amorphous InGaZnO4 of low density (4.75 g/cm³), O atom (bonded to 1 In and 2 Zn; 3.22 Å from the defect) at an O vacancy (charge 0; the missing O was bonded to 2 In and 1 Ga; nearest metals In at 1.7 Å, Ga at 1.7 Å, In at 1.8 Å, Zn at 3.4 Å and In at 3.8 Å); r2SCAN (remark: not checked against measurements; a learned potential made the glass; with the core hole its sign may differ); initial-state O 1s binding-energy shift (relative to its element's mean in the defect-free film): -0.62 eV; initial-state O 1s binding-energy shift (relative to the same atom without the defect): -0.03 eV
amorphous phase of In-Ga-Zn-O with 2:1:1 cation stoichiometry, O atom (bonded to 2 In and 1 Ga; 3.49 Å from the defect) at interstitial H (charge -1; as H on metal; nearest metals In at 1.7 Å, Zn at 2.3 Å, Ga at 3.0 Å, In at 3.4 Å and In at 3.4 Å); r2SCAN (remark: not checked against measurements; a learned potential made the glass; usually not the lowest form at this charge; without the cell's charged background, about 0.2 eV higher per unit of positive charge; with the core hole its sign may differ); initial-state O 1s binding-energy shift (relative to its element's mean in the defect-free film): -0.16 eV; initial-state O 1s binding-energy shift (relative to the same atom without the defect): 0.00 eV
amorphous phase of In-Ga-Zn-O with 4:2:3 cation stoichiometry, O atom (bonded to 1 In and 2 Zn; to 2 In and 2 Zn without the defect; 2.51 Å from the defect) at an O vacancy holding one H (charge -1; as H on metal; the missing O was bonded to 1 In, 1 Ga and 1 Zn; nearest metals Zn at 1.8 Å, In at 1.8 Å, In at 2.8 Å, In at 2.9 Å and Ga at 3.1 Å); r2SCAN (remark: not checked against measurements; a learned potential made the glass; metals trap two of the electrons, and in HSE06 such forms are almost never as stable as charge +1; without the cell's charged background, about 0.2 eV higher per unit of positive charge; with the core hole its sign may differ); initial-state O 1s binding-energy shift (relative to its element's mean in the defect-free film): -0.20 eV; initial-state O 1s binding-energy shift (relative to the same atom without the defect): -0.06 eV
amorphous phase of In-Ga-Zn-O with 5:1:6 cation stoichiometry, O atom (bonded to 3 In and 1 Zn; 3.23 Å from the defect) at interstitial H (charge -1; as a hydroxyl; nearest metals In at 2.6 Å, In at 2.7 Å, In at 2.7 Å, Zn at 2.8 Å and Ga at 2.9 Å); r2SCAN (remark: not checked against measurements; a learned potential made the glass; metals trap two of the electrons, and in HSE06 such forms are almost never as stable as charge +1; includes a lasting rearrangement of the glass; without the cell's charged background, about 0.2 eV higher per unit of positive charge; with the core hole its sign may differ); initial-state O 1s binding-energy shift (relative to its element's mean in the defect-free film): 0.41 eV; initial-state O 1s binding-energy shift (relative to the same atom without the defect): -0.20 eV